Simulation summary

antipolar orthorhombic (Pbca) Hf0.5Zr0.5O2 with La on 12.5% of the cation sites, Ce on 6.25% of the cation sites and compensating vacancies on 3.12% of the O sites, stress-free, one quasi-random Hf13Zr13La4Ce2O62 cell
functional: r²SCAN+rVV10
remark: not checked against measurements; the polar phase is strongly distorted; the antipolar phase is strongly distorted
energy relative to the polar Pca21 phase: 4.4 meV per formula unit

amorphous In-Zn oxide (In:Zn = 2:1), O atom (bonded to 4 In; 3.04 Å from the defect) at interstitial H (charge -1; as a hydroxyl; nearest metals In at 2.3 Å, Zn at 2.3 Å, In at 2.4 Å, In at 2.5 Å and In at 2.9 Å)
functional: r²SCAN
remark: such values missed their lab check; a learned potential made the glass; it may ionize in a larger cell; metals trap two of the electrons, and in HSE06 such forms are almost never as stable as charge +1; includes a lasting rearrangement of the glass
quadrupole coupling C_Q of ¹⁷O: -1.87 MHz
field-gradient asymmetry η: 0.84

In-Ga-Zn oxide (amorphous, 1:2:1 metal atomic ratio), Zn atom (bonded to 4 O; 2.72 Å from the defect) at an O vacancy holding two H (charge 0; as two H on metals; the missing O was bonded to 3 In; nearest metals In at 2.1 Å, In at 2.1 Å, In at 2.1 Å, Ga at 3.2 Å and Zn at 3.7 Å)
functional: r²SCAN
remark: not checked against measurements; a learned potential made the glass; with the core hole its sign may differ
initial-state Zn 1s binding-energy shift (relative to its element's mean in the defect-free film): -0.39 eV
initial-state Zn 1s binding-energy shift (relative to the same atom without the defect): -0.02 eV

reaction 1/2 [RuF5]2(g) + 5/4 SiH4(g) → Ru(s) + 5/4 SiF4(g) + 5/2 H2(g)
functional: ωB97M-V with measured sublimation enthalpies
remark: this method missed its lab check
reaction enthalpy at 298 K: -11.55 eV

reaction of MoCl4 with HI to form MoCl3I and HCl in the gas phase
functional: ωB97X-D3(BJ)
reaction entropy at 298 K and 1 bar: 6.5 J/(mol K)
zero-point contribution to the reaction enthalpy: 2.3 kJ/mol

β-Si3N4(0001) (6.0 NH2/nm², 6.0 NH/nm²), C atom (bonded to H and 2 C; one of 3 alike) of intact adsorbed MgCp2, coverage 0.67 per nm²
functional: r²SCAN on r²SCAN+rVV10 geometries
remark: partly dissociated, with a bond stretched by over 18%
Bader charge of C (ground state): -0.08 e
Bader charge of C (with the core hole, counting its charge): -1.26 e
adsorbate's gain of Bader electrons with the core hole (which overstates the charge transfer): 0.09
range of the initial-state C 1s shifts over the like atoms (highest less lowest): 0.26 eV

SiO2 on Si0.75Ge0.25(001) strained to the silicon lattice, Si dangling bond (backed by two Si and one Ge, a centre of the Pb family) near the interface, 0.9 Å into the Si0.75Ge0.25 from interface 1, total charge 0, reaction: Si-H + HCl → Si-Cl + H2
functional: r²SCAN
remark: one path at one site in one model; not checked against measurements
forward barrier: 0.86 eV
reverse barrier: 1.72 eV
reaction energy (final less initial state): -0.85 eV

monoclinic HfO2 [P21/c], Al on Hf's site next to N on O's site, charge +2, at a 3-fold site of O, C1 symmetry
functional: PBEsol at r²SCAN's lattice
mean distance from N to 2 O neighbours (for the defect's N): 1.437 Å

fluorine incorporated in place of oxygen in an amorphous In-Zn-O network (In-to-Zn ratio of 1 to 1), charge +1, as a fluoride ion, with F bonded to Zn at 2.00 Å, In at 2.12 Å, Zn at 2.24 Å
functional: r²SCAN
remark: a learned potential made the glass
highest harmonic wavenumber of the defect's atoms, with the host held: 414 cm-1
Bader charge of that F: -0.78 e

non-resonant production of the Ta⁺/F⁻ ion pair by electron impact on gaseous TaF
functional: PBE0-D3(BJ)//ωB97X-D3(BJ)
remark: not checked against measurements; an atom's spin-orbit lowering may be too small
thermochemical threshold energy at 0 K: 10.05 eV

interstitial molecular H2 in amorphous In-Ga-Zn-O with In:Ga:Zn of 5:1:3, mean over sites beside voids
functional: r²SCAN + transition-state theory
remark: a learned potential made the glass; not checked against measurements
log10 of the lowest-barrier hop's rate per second (charge 0, H2 moves to another place, at 100 °C): -4.4
log10 of the lowest-barrier hop's rate per second (charge 0, H2 moves to another place, at 250 °C): 0.4
log10 of the lowest-barrier hop's rate per second (charge 0, H2 moves to another place, at 400 °C): 3.1

β-ZrF4 (100) surface, reaction Zr(PMe3)* + 4 F* → Zr vacancy + ZrF4(PMe3)(g) at a top Zr atom (originally bonded to 6 F), 1.54 nm² cell
functional: rev-vdW-DF2//r²SCAN+rVV10
remark: not checked against measurements
desorption energy of the etch product: 3.22 eV

replacement of H2O in [MoF6(H2O)] by F⁻ to form [MoF7]⁻ in aqueous solution
functional: PBE0-D3(BJ)/SMD//B3LYP-D4 with 12 explicit outer waters
remark: the same calculation in ωB97M-V/SMD missed its lab check; the method's mean absolute error on like measurements is 2.2 log units
log10 of the binding constant at 25 °C: 3.6

alpha-Al2O3 [R-3c], Zn on Al's site
functional: r²SCAN
distance from the Zn atom to its nearest neighbour, O (charge 0): 1.91 Å
displacement of the Zn atom from the lattice site (charge 0): 0.04 Å

a shorted capacitor of polar (Pca21) Hf0.5Zr0.5O2 (001) between Re(0001) electrodes, 8 cation planes thick, ordered alloy, hcp Re strained to fit the film, abrupt single-domain model, polarization counted from cubic fluorite, at the interface that the polarization points toward
functional: r²SCAN+rVV10
remark: not checked against measurements; the electrode is strained by up to 5.5%
distance from the film's outermost cations to the electrode's first plane: 2.57 Å
buckling of the electrode's first plane: 0.08 Å
Bader charge of the nearer half of the electrode: -1.10 e/nm²
mean Bader charge of the film's outermost O: -1.24 e
greatest height of the film's O beyond its outermost cations: 0.40 Å

bare, unpassivated NiSi(010) (space group No. 62, Pnma setting, b shortest), reacted H2S (split into SH (on Si) and H (on Si)), coverage 0.89 per nm²
functional: r²SCAN on r²SCAN+rVV10 geometries
remark: the thin slab distorts; the surface is metastable, as it has a lower form; other products may be lower
work function with the adsorbate: 4.74 eV

SiO2 model cluster Si(OH)F2-OSiH3 at the third transition state of its silicon–oxygen bond cleavage by NH3 in aqueous medium, 3 further explicit waters, etchant at 1 mol/L, associative path; at this point: 3 H transfers
functional: B3LYP-D4/C-PCM
Si-O distance (bond to the leaving group): 1.794 Å
magnitude of the imaginary frequency: 408 cm-1

oxygen vacancy in amorphous mixed In–Zn oxide, metal ratio In:Zn = 5:1, mean over sites
functional: DD-PBE0 + transition-state theory with r²SCAN prefactors
remark: a learned potential made the glass; not checked against measurements
log10 of the lowest-barrier hop's rate per second (charge +2, the vacancy moves, at 100 °C): 5.4
log10 of the lowest-barrier hop's rate per second (charge +2, the vacancy moves, at 250 °C): 7.5
log10 of the lowest-barrier hop's rate per second (charge +2, the vacancy moves, at 400 °C): 8.7

TiO⁻ formation by electron attachment to gas-phase Ti(O)H with loss of a neutral hydrogen atom
functional: B2GP-PLYP-D3(BJ)//ωB97X-D3(BJ)
remark: not checked against measurements
thermochemical threshold energy at 0 K: 1.32 eV

interstitial O atom in the vicinity of the a-SiO2/a-InGaZnO4 interface, 1.7 Å into the amorphous InGaZnO4 from interface 2, bonded to 1 O at charge +2, bonded to 1 Ga + 1 In + 1 Zn at charge -2
functional: HSE
remark: one site in one model; this method missed its lab check
isotropic O-17 hyperfine coupling of the atom with the most spin (charge state -1): -39.3 MHz

diamond cubic Si, O at a substitutional site, charge +1, C2v symmetry, local vibrational mode: the highest of 2, an asymmetric Si-O-Si stretch
functional: RPBE at r²SCAN's lattice
harmonic wavenumber (64-site cell, one k-point): 713 cm-1

gas-phase dissociative electron attachment e⁻ + SiH3Me → SiH2Me + H⁻
functional: PBE0-D3(BJ)//ωB97X-D3(BJ)
remark: not checked against measurements
thermochemical threshold energy at 0 K: 3.15 eV

gas-phase dissociative electron attachment e⁻ + MoCpH(CO)2 → MoCp(CO)2 + H⁻
functional: ωB97M-V//ωB97X-D3(BJ)
remark: not checked against measurements; a ground state's spin is unsure
thermochemical threshold energy at 0 K: 1.96 eV

clean TiN (100) facet, reaction APTES → C9H22NO3Si* + H* (by C-H scission, with the H going to the surface's N; APTES = (3-aminopropyl)triethoxysilane), 1.16 nm² cell, gas at 10 Pa
functional: transition-state theory on r²SCAN+rVV10
remark: this method missed its lab check on sticking probabilities; crowded by its periodic images; the product can fall back, so it assumes a further step that takes 1 s; with estimated vibrations
log10 of the net rate per site in s⁻¹, ignoring competing reactions (150 °C): -8.5
log10 of the net rate per site in s⁻¹, ignoring competing reactions (250 °C): -6.4
log10 of the net rate per site in s⁻¹, ignoring competing reactions (350 °C): -5.0
log10 of the net rate per site in s⁻¹, ignoring competing reactions (450 °C): -3.9